First-principles data

Calculations on an O atom (neighbours Ga at 1.85 Å (which has 4 O), Ga at 1.89 Å (4 O), In at 2.15 Å (6 O); 2.51 Å from the defect) at an O vacancy (charge +2; the missing O was bonded to 2 Ga and 1 Zn; nearest metals Zn at 1.6 Å, Ga at 2.3 Å, Ga at 2.3 Å, Ga at 2.6 Å and Ga at 3.2 Å) in amorphous InGaZnO4 with r2SCAN (remark: such values missed their lab check; a learned potential made the glass) yield a quadrupole coupling C_Q of ¹⁷O of 4.37 MHz and a field-gradient asymmetry η of 0.45.
Calculations on an O atom (bonded to 1 In, 1 Ga and 1 Zn at 1.80 to 2.05 Å) in amorphous oxide with a metal composition of In:Ga:Zn = 4:2:3 (quenched structure 5, no defects) with HSE06 on r2SCAN geometries (remark: such values missed their lab check; a learned potential made the glass) yield a quadrupole coupling C_Q of ¹⁷O of 3.59 MHz.
Calculations on an O atom (bonded to 2 In and 1 Ga; 3.55 Å from the defect) at interstitial H (charge +1; as a hydroxyl; nearest metals Ga at 2.5 Å, Ga at 2.5 Å, In at 2.6 Å, Ga at 2.7 Å and In at 3.1 Å) in amorphous oxide with a metal composition of In:Ga:Zn = 2:2:1 with HSE06 on r2SCAN geometries (remark: such values missed their lab check; a learned potential made the glass) yield a quadrupole coupling C_Q of ¹⁷O of 6.18 MHz.
With HSE06 on r2SCAN geometries, we obtain for an O atom (bonded to 3 In; 3.95 Å from the defect) at an O vacancy (charge +2; the missing O was bonded to 3 In; nearest metals In at 2.1 Å, In at 2.1 Å, In at 2.3 Å, In at 3.5 Å and In at 3.6 Å) in amorphous In2O3 (remark: such values missed their lab check; a learned potential made the glass; includes a lasting rearrangement of the glass) a quadrupole coupling C_Q of ¹⁷O of 5.52 MHz.
With r2SCAN, we obtain for an O atom (bonded to 3 In and 2 Zn; 3.48 Å from the defect) at interstitial H (charge +1; as a hydroxyl; nearest metals Zn at 2.4 Å, Zn at 2.5 Å, Zn at 2.5 Å, Zn at 2.5 Å and In at 2.6 Å) in amorphous In-Zn mixed oxide with a molar In-to-Zn ratio of 1:3 (remark: such values missed their lab check; a learned potential made the glass; the sign means little, as η is near 1) a quadrupole coupling C_Q of ¹⁷O of 1.44 MHz and a field-gradient asymmetry η of 0.99.
With HSE06 on r2SCAN geometries, we obtain for an O atom (bonded to 2 Ga and 1 Zn at 1.84 to 2.00 Å) in amorphous oxide with a metal composition of In:Ga:Zn = 1:3:6 (quenched structure 4, no defects) (remark: such values missed their lab check; a learned potential made the glass; the sign means little, as η is near 1) a quadrupole coupling C_Q of ¹⁷O of -5.71 MHz.
With HSE06 on r2SCAN geometries, we obtain for an O atom (bonded to 3 In at 2.07 to 2.25 Å) in amorphous oxide with a metal composition of In:Ga:Zn = 3:1:1 (quenched structure 4, no defects) (remark: such values missed their lab check; a learned potential made the glass) a quadrupole coupling C_Q of ¹⁷O of 5.15 MHz.
With LAK on r2SCAN geometries, we obtain for an O atom (bonded to 2 In and 1 Zn; 2.34 Å from the defect) at interstitial H (charge +1; as a hydroxyl; nearest metals Zn at 2.4 Å, Ga at 2.5 Å, In at 2.7 Å, Zn at 2.8 Å and Ga at 3.1 Å) in amorphous oxide with a metal composition of In:Ga:Zn = 2:1:1 (remark: such values missed their lab check; a learned potential made the glass) a quadrupole coupling C_Q of ¹⁷O of 2.46 MHz.
Calculations on an O atom (bonded to 3 In; 2.66 Å from the defect) at an O vacancy (charge 0; the missing O was bonded to 3 In and 1 Zn; nearest metals In at 1.7 Å, In at 2.1 Å, Zn at 2.3 Å, In at 2.4 Å and Zn at 3.3 Å) in amorphous In-Ga-Zn oxide (In:Ga:Zn = 4:1:1) with HSE06 on r2SCAN geometries (remark: such values missed their lab check; a learned potential made the glass; it may ionize in a larger cell) yield a quadrupole coupling C_Q of ¹⁷O of 1.93 MHz.
Calculations on an O atom (bonded to 4 In; 3.26 Å from the defect) at an O vacancy holding one H (charge +1; as H on metal; the missing O was bonded to 3 In; nearest metals In at 2.0 Å, In at 2.1 Å, In at 2.2 Å, In at 3.7 Å and In at 3.7 Å) in amorphous In-Ga mixed oxide with a molar In-to-Ga ratio of 3:1 with HSE06 on r2SCAN geometries (remark: such values missed their lab check; a learned potential made the glass) yield a quadrupole coupling C_Q of ¹⁷O of 2.07 MHz.
With LAK on r2SCAN geometries, we obtain for an O atom (bonded to 2 In and 1 Ga; 2.98 Å from the defect) at interstitial H (charge +1; as a hydroxyl; nearest metals Zn at 2.5 Å, Zn at 2.5 Å, In at 2.6 Å, Zn at 2.7 Å and In at 2.7 Å) in amorphous In-Ga-Zn oxide (In:Ga:Zn = 1:1:4) (remark: such values missed their lab check; a learned potential made the glass; includes a lasting rearrangement of the glass) a quadrupole coupling C_Q of ¹⁷O of 3.66 MHz.
Calculations on an O atom (neighbours In at 2.13 Å (which has 5 O), Zn at 2.15 Å (4 O), In at 2.17 Å (5 O), In at 2.18 Å (5 O); 2.94 Å from the defect) at an O vacancy holding one H (charge -1; as H on metal; the missing O was bonded to 3 In and 1 Ga; nearest metals Ga at 2.0 Å, In at 2.3 Å, In at 2.3 Å, In at 2.8 Å and Zn at 3.5 Å) in amorphous oxide with a metal composition of In:Ga:Zn = 3:2:1 with HSE06 on r2SCAN geometries (remark: such values missed their lab check; a learned potential made the glass; it may ionize in a larger cell; metals trap two of the electrons, and in HSE06 such forms are almost never as stable as charge +1; includes a lasting rearrangement of the glass) yield a quadrupole coupling C_Q of ¹⁷O of 3.46 MHz and a field-gradient asymmetry η of 0.18.